{"formula": "reaction Ni(dmap)2* → Ni(dmap)* + dmap* on Al/Ni-terminated NiAl(110) precovered with 21.9 Ni per nm²", "case": "1.64 nm² cell, dmap: 1-dimethylamino-2-propoxide", "xc": "rev-vdW-DF2", "remark": "the program warned about an electronic state; DFT didn't follow the whole path", "Ni-O distance in the transition state (breaking bond) [Å]": 1.93, "magnitude of the transition state's imaginary frequency (rigid slab) [cm-1]": 67, "net Bader charge on the adsorbate in the transition state [e]": -0.19, "zero-point correction to the forward barrier [eV]": -0.02}